{"compound": "Na2GeSeCl2", "space_group": "Pmn2_1", "method": "r2SCAN+rVV10", "energy above the convex hull of competing phases [meV per atom]": 48}
{"compound": "FePtP4", "space_group": "P21/c", "method": "r²SCAN", "crystal density [g/cm3]": 7.05, "energy above the convex hull of competing phases [meV per atom]": 107, "cohesion energy [eV per atom]": 4.49, "DOS(E_F) [per eV per atom]": 0.23}
{"compound": "intermetallic LuMo2Ga4", "space_group": "I4/mmm", "method": "r²SCAN", "volume [Å^3/atom]": 16.4}
{"compound": "Cs2Ta3ReO12", "space_group": "R3m", "method": "r²SCAN", "volume [Å^3/atom]": 15.8}
{"compound": "CsKAu2", "space_group": "P-6m2", "method": "r2SCAN+rVV10, for the best-conducting or the mean polarisation", "energy of the lowest-lying plasmon mode for the most conducting or the mean polarization [eV]": 5.97}
{"compound": "Ca2ZnBr6 (calcium zinc bromide)", "space_group": "Cm", "method": "r2SCAN+rVV10", "computed band gap [eV]": 3.80}
{"compound": "RbTlO(CO3)", "space_group": "Pm", "method": "r²SCAN", "crystal density [g/cm3]": 5.70, "cohesion energy [eV per atom]": 4.49}
{"compound": "KNaCeTeO6", "space_group": "R3", "method": "HSE06", "computed direct gap E_g^dir [eV]": 3.97}
{"compound": "RbTlWO4 (rubidium thallium tungsten oxide)", "space_group": "C2/m", "method": "r²SCAN", "high-frequency dielectric constant ε_∞": 3.15, "lowest optical phonon frequency at Γ [cm⁻¹]": 25, "highest zone-centre vibrational frequency including the LO shift [cm⁻¹]": 937}
{"compound": "LiCu3O2 (lithium copper oxide)", "space_group": "R-3m", "method": "HSE06", "volume [Å^3/atom]": 12.8}
{"compound": "Hg2BrCl", "space_group": "I4mm", "method": "r2SCAN+rVV10", "formation energy per atom [eV per atom]": -0.61}
{"compound": "Ba2Mg4Cu11", "space_group": "P-3m1", "method": "PBEsol", "formation energy per atom [eV per atom]": -0.07}
{"compound": "hexagonal La2O3", "system": "carriers: both", "method": "PBEsol, with the gap widened to HSE06's", "ε_∞ (scissor-corrected to the HSE06 gap)": 4.2, "static dielectric constant with the band gap corrected to the HSE06 value": 28.4}
{"compound": "In3Sb2Te3", "space_group": "R-3m", "method": "r2SCAN+rVV10", "crystal density [g/cm3]": 6.89, "energy above the convex hull of competing phases [meV per atom]": 197, "cohesion energy [eV per atom]": 2.76, "DOS(E_F) [per eV per atom]": 0.51}
{"compound": "La3O4Br", "space_group": "Amm2", "method": "r²SCAN", "volume [Å^3/atom]": 20.8}
{"compound": "ThMn2AlSi2 (thorium manganese aluminum silicide)", "space_group": "Cmmm", "method": "r²SCAN", "formation energy per atom [eV per atom]": -0.43}
{"compound": "K2LiBAs2", "space_group": "Immm", "method": "r2SCAN+rVV10", "net magnetization [Bohr magnetons per atom]": 0.00}
{"compound": "Hf2PdH2 (hafnium palladium hydride)", "space_group": "I4/mmm", "method": "PBEsol", "crystal density [g/cm3]": 12.68, "DOS(E_F) [per eV per atom]": 0.66}
{"compound": "Cs3K2ThP3", "space_group": "C2/m", "system": "temperature: 300", "method": "r2SCAN+rVV10", "LTC in the direction of easiest heat flow at 300 K from the phonon Boltzmann equation at the r2SCAN level [W m⁻¹ K⁻¹]": 0.48, "lattice contribution to the thermal conductivity along the least conducting axis at 300 K, calculated by solving the BTE with the r²SCAN functional [W m⁻¹ K⁻¹]": 0.40, "highest-to-lowest directional ratio of lattice thermal conductivity κ_l at 300 K obtained by solving the BTE with r2SCAN force constants": 1.21, "average LTC at 300 K excluding isotope scattering, from r2SCAN Boltzmann transport calculations [W m⁻¹ K⁻¹]": 0.43, "mean fractional phonon linewidth ⟨Γ/ω⟩ at T = 300 K from vdW-corrected r²SCAN [%]": 4.8, "relative coherence contribution to the lattice thermal conductivity at 300 K (dispersion-corrected r2SCAN) [%]": 27}
{"compound": "IrO2", "space_group": "P42/mnm", "method": "PBEsol", "λ × mean-squared phonon energy [meV²]": 621, "logarithmically averaged phonon energy ħω_log [meV]": 47.1}
{"compound": "rutile SnO2", "space_group": "P4_2/mnm", "measured": "density = 6.95 g/cm³ (298 K), cohesive energy = 4.7372 eV per atom (tetragonal, 0 K)", "method": "r²SCAN", "crystal density [g/cm3]": 6.90, "energy above the convex hull of competing phases [meV per atom]": -471, "cohesion energy [eV per atom]": 4.85}
{"compound": "CaLaRu4B4 (calcium lanthanum ruthenium boride)", "space_group": "P4/mmm", "method": "r2SCAN+rVV10", "crystal density [g/cm3]": 6.66, "energy above the convex hull of competing phases [meV per atom]": 21, "cohesion energy [eV per atom]": 6.29, "DOS(E_F) [per eV per atom]": 0.44}
{"compound": "BaRu2Ge2", "space_group": "Fddd", "method": "r²SCAN", "width of the energy window where the principal components of Re ε differ in sign [eV]": 0.00, "chroma": 8, "perceptual lightness L*": 75, "a*": -6, "b*": 6, "minimum principal-axis plasma energy ħω_p,min [eV]": 1.26}
{"compound": "ScInS2", "space_group": "R-3m", "method": "optB86b-vdW", "crystal density [g/cm3]": 4.18, "energy above the convex hull of competing phases [meV per atom]": 6}